First-principles data

| compound | system | theory | remark | result |
|---|---|---|---|---|
| amorphous InGaZnO4 with a low mass density of 5.53 g cm⁻³ | Zn atom (neighbours O at 1.85, 1.90 and 1.93 Å; nearest metal Ga at 3.01 Å; 2.41 Å from the defect) at an O vacancy holding one H (charge 0; as H on metal; the missing O was bonded to 2 In and 1 Zn; nearest metals In at 1.9 Å, In at 2.3 Å, Zn at 2.4 Å, In at 3.2 Å and Zn at 3.3 Å) | LAK on r2SCAN geometries | a learned potential made the glass; this form is never the stable one in HSE06 | Ns↑ − Ns↓ in the atom's PAW sphere 0.000 electrons; on-site p spin magnetisation within the PAW radius 0.003 electrons; d-projected spin population within the atomic PAW sphere 0.006 electrons |
| amorphous mixed oxide of indium, gallium and zinc in the atomic proportions 3:1:1 | In atom (neighbours O at 2.12, 2.18, 2.19, 2.23, 2.25 and 2.30 Å; nearest metal Zn at 3.10 Å; 4.81 Å from the defect) at an O vacancy (charge +1; the missing O was bonded to 1 In and 3 Zn; nearest metals In at 2.1 Å, Zn at 2.2 Å, Zn at 2.5 Å, Zn at 2.7 Å and Zn at 3.3 Å) | r2SCAN | a learned potential made the glass; it may ionize in a larger cell; this form is never the stable one in HSE06 | Ns↑ − Ns↓ in the atom's PAW sphere 0.006 electrons; on-site p spin magnetisation within the PAW radius 0.001 electrons; d-projected spin population within the atomic PAW sphere 0.000 electrons |
| amorphous In-Ga oxide (In:Ga = 1:5) | O atom (neighbours Ga at 1.80 Å (which has 3 O), Ga at 1.91 Å (5 O), In at 2.28 Å (6 O); 2.0 Å from the defect) at an O vacancy (charge +1; the missing O was bonded to 3 Ga; nearest metals Ga at 1.7 Å, Ga at 1.9 Å, Ga at 2.2 Å, Ga at 3.4 Å and Ga at 3.5 Å) | LAK on r2SCAN geometries | a learned potential made the glass; this form is never the stable one in HSE06 | Ns↑ − Ns↓ in the atom's PAW sphere 0.005 electrons; on-site p spin magnetisation within the PAW radius 0.071 electrons |
| amorphous mixed oxide of indium, gallium and zinc in the atomic proportions 1:4:1 | In atom (neighbours O at 2.09, 2.13, 2.15, 2.20 and 2.28 Å; nearest metal Zn at 3.10 Å; 7.05 Å from the defect) at an O vacancy holding one H (charge 0; as H on metal; the missing O was bonded to 1 In and 3 Ga; nearest metals Ga at 1.8 Å, Ga at 2.0 Å, Ga at 2.4 Å, In at 2.5 Å and Ga at 3.3 Å) | HSE06 on r2SCAN geometries | a learned potential made the glass; this form is never the stable one in HSE06 | Ns↑ − Ns↓ in the atom's PAW sphere 0.005 electrons; on-site p spin magnetisation within the PAW radius 0.003 electrons; d-projected spin population within the atomic PAW sphere 0.000 electrons |
| amorphous mixed oxide of indium, gallium and zinc in the atomic proportions 1:3:6 | Zn atom (neighbours O at 1.91, 1.94 and 1.95 Å; nearest metal Ga at 3.03 Å; 2.52 Å from the defect) at an O vacancy holding one H (charge 0; as H on metal; the missing O was bonded to 1 In and 2 Zn; nearest metals Zn at 1.8 Å, In at 2.2 Å, Zn at 2.5 Å, Zn at 2.8 Å and Zn at 3.0 Å) | HSE06 on r2SCAN geometries | a learned potential made the glass; it may ionize in a larger cell; this form is never the stable one in HSE06 | Ns↑ − Ns↓ in the atom's PAW sphere 0.030 electrons; on-site p spin magnetisation within the PAW radius 0.028 electrons; d-projected spin population within the atomic PAW sphere 0.007 electrons |
| amorphous In-Ga-Zn oxide (In:Ga:Zn = 5:1:3) | Zn atom (neighbours O at 1.90, 1.93 and 2.00 Å; nearest metal Zn at 2.94 Å; 2.0 Å from the defect) at an O vacancy (charge +1; the missing O was bonded to 1 Ga and 2 Zn; nearest metals Ga at 1.8 Å, Zn at 2.0 Å, Zn at 2.2 Å, In at 2.9 Å and Ga at 3.4 Å) | HSE06 on r2SCAN geometries | a learned potential made the glass; this form is never the stable one in HSE06 | Ns↑ − Ns↓ in the atom's PAW sphere 0.025 electrons; on-site p spin magnetisation within the PAW radius 0.033 electrons; d-projected spin population within the atomic PAW sphere 0.006 electrons |
| amorphous mixed oxide of indium, gallium and zinc in the atomic proportions 5:1:6 | Ga atom (neighbours O at 1.78, 1.84, 1.84 and 1.90 Å; nearest metal Zn at 2.82 Å; 3.33 Å from the defect) at interstitial H (charge 0; as H on metal; nearest metals Zn at 1.7 Å, Zn at 1.7 Å, In at 3.0 Å, Ga at 3.3 Å and Zn at 3.7 Å) | r2SCAN | a learned potential made the glass; the structure isn't a minimum in HSE06; this form is never the stable one in HSE06 | Ns↑ − Ns↓ in the atom's PAW sphere -0.001 electrons; on-site p spin magnetisation within the PAW radius -0.002 electrons; d-projected spin population within the atomic PAW sphere 0.002 electrons |
| amorphous mixed oxide of indium, gallium and zinc in the atomic proportions 1:3:2 | H atom (neighbours Zn at 1.66 Å (which has 3 O), Ga at 1.69 Å (3 O); nearest O at 2.58 and 2.79 Å) at an O vacancy holding one H (charge 0; as H on metal; the missing O was bonded to 2 Ga and 1 Zn; nearest metals Ga at 1.7 Å, Ga at 1.8 Å, Zn at 2.0 Å, Ga at 3.5 Å and Zn at 3.6 Å) | LAK on r2SCAN geometries | a learned potential made the glass; this form is never the stable one in HSE06 | Ns↑ − Ns↓ in the atom's PAW sphere 0.051 electrons |
| a-InGaO (In:Ga = 2:1) | O atom (neighbours In at 2.08 Å (which has 4 O), In at 2.09 Å (6 O), Ga at 2.21 Å (6 O), In at 2.60 Å (7 O); 3.53 Å from the defect) at an O vacancy (charge +1; the missing O was bonded to 2 In and 2 Ga; nearest metals In at 1.8 Å, Ga at 2.0 Å, In at 2.3 Å, Ga at 2.8 Å and Ga at 3.4 Å) | LAK on r2SCAN geometries | a learned potential made the glass; it may ionize in a larger cell; this form is never the stable one in HSE06 | Ns↑ − Ns↓ in the atom's PAW sphere 0.002 electrons; on-site p spin magnetisation within the PAW radius 0.043 electrons |
| amorphous In-Ga-Zn oxide (In:Ga:Zn = 1:1:4) | Zn atom (neighbours O at 1.91, 1.94, 1.97 and 2.08 Å; nearest metal Zn at 2.92 Å; 3.63 Å from the defect) at interstitial H (charge 0; as H on metal; nearest metals Zn at 1.8 Å, Zn at 1.9 Å, Zn at 2.9 Å, Zn at 2.9 Å and Ga at 3.2 Å) | HSE06 on r2SCAN geometries | a learned potential made the glass; this form is never the stable one in HSE06 | Ns↑ − Ns↓ in the atom's PAW sphere -0.001 electrons; on-site p spin magnetisation within the PAW radius 0.001 electrons; d-projected spin population within the atomic PAW sphere 0.006 electrons |
| a-GaZnO (Ga:Zn = 1:5) | Zn atom (neighbours O at 1.89 and 1.97 Å; H at 1.58 Å; nearest metal Zn at 3.16 Å; 1.58 Å from the defect) at an O vacancy holding one H (charge 0; as H on metal; the missing O was bonded to 1 Ga and 3 Zn; nearest metals Ga at 1.7 Å, Zn at 2.1 Å, Zn at 2.1 Å, Zn at 2.5 Å and Ga at 3.2 Å) | r2SCAN | a learned potential made the glass; this form is never the stable one in HSE06 | Ns↑ − Ns↓ in the atom's PAW sphere -0.002 electrons; on-site p spin magnetisation within the PAW radius 0.011 electrons; d-projected spin population within the atomic PAW sphere 0.010 electrons |
| amorphous mixed oxide of indium, gallium and zinc in the atomic proportions 3:1:2 | In atom (neighbours O at 2.13, 2.13, 2.17, 2.21 and 2.23 Å; H at 1.87 Å; nearest metal Ga at 3.12 Å; 1.87 Å from the defect) at interstitial H (charge 0; as H on metal; nearest metals Zn at 1.7 Å, In at 1.9 Å, In at 2.8 Å, Zn at 2.9 Å and Zn at 3.0 Å) | HSE06 on r2SCAN geometries | a learned potential made the glass; the structure isn't a minimum in HSE06; this form is never the stable one in HSE06 | Ns↑ − Ns↓ in the atom's PAW sphere -0.002 electrons; on-site p spin magnetisation within the PAW radius 0.012 electrons; d-projected spin population within the atomic PAW sphere 0.021 electrons |